Task: estimate the r2SCAN meta-GGA result for GeO5Sc5 (C2/m).
Answer: ρλ along the worst axis 75.8 ×10⁻¹⁶ Ω m²

Task: estimate the r2SCAN meta-GGA result for CuAuZn3 (Cmcm).
Answer: ρλ along the worst axis 9.75 ×10⁻¹⁶ Ω m²

Q: What does r2SCAN meta-GGA give for NiSi2Zr2 (C2/m)?
A: The ρλ along the worst axis is 22.0 ×10⁻¹⁶ Ω m².

Task: estimate the r2SCAN meta-GGA result for Au3Pd2Ti2 (C2/m).
Answer: ρλ along the worst axis 36.3 ×10⁻¹⁶ Ω m²

Task: estimate the r2SCAN meta-GGA result for InIrSr (C2/m).
Answer: ρλ along the worst axis 37.8 ×10⁻¹⁶ Ω m²

Task: estimate the r2SCAN meta-GGA result for Au4Pd3Sc (Immm).
Answer: ρλ along the worst axis 21.1 ×10⁻¹⁶ Ω m²

Q: What does r2SCAN meta-GGA give for MgZrPd (P-62m)?
A: The ρλ along the worst axis is 22.3 ×10⁻¹⁶ Ω m².

Task: estimate the r2SCAN meta-GGA result for CrB (Pnma).
Answer: ρλ along the worst axis 15.0 ×10⁻¹⁶ Ω m²

Q: What does r²SCAN+rVV10 give for S4Se2Ta2V (R3m)?
A: The ρλ along the worst axis is 967 ×10⁻¹⁶ Ω m² and the transport spin polarization is 22 %.

Q: What does r2SCAN meta-GGA give for MgHfAgIn (P4mm)?
A: The ρλ along the worst axis is 14.3 ×10⁻¹⁶ Ω m².

Q: What does r2SCAN meta-GGA give for MgPdCu2 (P4/mmm)?
A: The ρλ along the worst axis is 19.5 ×10⁻¹⁶ Ω m².

Q: What does r2SCAN meta-GGA give for Ag2ZnZr (P4mm)?
A: The ρλ along the worst axis is 18.2 ×10⁻¹⁶ Ω m².